Calculations on a neutral H interstitial in Ni (space group Fm-3m) (27-atom cell, from the pure elements) with r²SCAN yield an E_form of 0.2 eV. Calculations on the neutral point defect V_Si (site 4 of 5) in MoSi5C6 (space group P3m1) (periodic cell with 48 atoms) with GFN1-xTB (tight binding) yield a mean density of states in a window of roughly ±0.4 eV centred on E_F of 0.266 states/eV per atom. With GGA-PBEsol, we obtain for ScKSe2 (space group R-3m) an enthalpy of formation of -1.6 eV atom⁻¹. Calculations on the (0001) Pt3Mn surface (space group P6_3/mmc) (6.7 Å slab) with GAM yield a total magnetic moment per atom of 1.2 μB/atom. With DFT-LDA, we obtain for ZrTe3 (space group P2_1/m) a mean density of states in a window of roughly ±0.2 eV centred on E_F of 0.301 states/eV per atom. Calculations on Ba5Bi2O2 (space group C2/m) with GGA-PBEsol yield a conduction-band effective mass of 0.66 m₀. With MACE-MPA-0 (machine-learned potential), we obtain for the (110) Ni5Cr surface (space group P4/mmm) (5.2 Å slab) an E_surf of 2.6 J/m^2. Calculations on In3GaPSb3 (space group P1) with HSE yield a calculated widest band gap in the vicinity of the Fermi level of 0.366 eV and a calculated E_LUMO − E_HOMO of 0.366 eV. With r²SCAN+SOC, we obtain for Ga2Ca3Ge4 (space group C2/m) a mean density of states in a window of roughly ±0.2 eV centred on E_F of 0.100 states/eV per atom. Calculations on Ga4YLaCa2Si2Ge2 (space group C2/m) with HISS yield a V/N of 22 Å³ per atom. Calculations on the point defect Cu_W in ReO3-type WO3 (doped with 25% copper) with GGA-PBEsol (remark: doubtful: a missing or small moment may come from starting with too little spin, or none) yield a calculated E_LUMO − E_HOMO of 0.000 eV. With r²SCAN, we obtain for a neutral F interstitial in Rb2LiCdF6 (space group Fm-3m) (40-atom cell, from the pure elements) an E_form of 0.6 eV.